Simulation summary

HfTaNi4Si4 [Cmmm] / DFT (LDA) / density of states within about 0.4 eV of the Fermi level 0.548 states/eV per atom